Compound  System  Method  Isotropic part of the beryllium-9 hyperfine coupling tensor [MHz]  Dipolar hyperfine coupling constant T of ⁹Be (A∥ = a_iso + 2T) [MHz]  ⁹Be quadrupole coupling constant [MHz]  Electric field gradient asymmetry parameter  Spin-up minus spin-down electron count in the atom's Voronoi cell [electrons]  p-projected spin magnetization within the atom's PAW sphere [electrons]
cubic diamond (carbon)  Be(C) center, charge -1, spin 1/2, about C3v symmetry, nucleus: Be with 4 C at 1.63 to 1.79 Å, part of the defect, 1.79 Å from the atom with the most spin  DFT-HSE06  2.07  -3.82  2.05  0.00  0.112  0.088